According to PBEsol+D3(BJ), AlGaIn2O6 (P-6m2) (under biaxial strain of +0.8% in the (0001) plane) has a calculated bandgap energy of 1.67 eV.
According to BEEF-vdW, SnCdPb2Te4 (R-3m) has an E_form of -0.36 eV atom⁻¹.
According to SevenNet-0 (machine-learned potential), PtPd3S8 (P-3m1) (remark: doubtful: it includes the strain energy of another functional's geometry) has an E_form of -0.17 eV atom⁻¹.
According to PBEsol+SOC, CrAg8 (I4/mmm) has a total magnetic moment per atom of 0.49 μB per atom.